Computed values

Crystal & System & Method & Remark & Desorption energy of the gaseous product [eV] \\
\hline
bare (0001) surface of α-quartz SiO$_{2}$, capped by siloxane (Si–O–Si) bridges & etch step (*O)2SiF2 + HF(g) + HF(g) → (*O)SiF3 + *OH + HF(g) (HF breaking the Si-O back bond, with a second HF as the proton's relay; once the site has reacted with 2 HF), 1.44 nm² cell & r2SCAN+rVV10 & not checked against measurements; a better way to the gas may need less & 0.39 \\